crystal, symmetry, method, p-type Fermi-level pinning energy above the valence-band maximum [eV], n-type doping limit below the CBM [eV]
tetragonal zircon VBiO4, "I41/amd, No. 141", "the study of doping limits (r2SCAN, against HSE06's band edges)", 0.98, 0.57
CsTlO2, R-3m, "the study of doping limits (r2SCAN, against HSE06's band edges)", 1.23, 0.24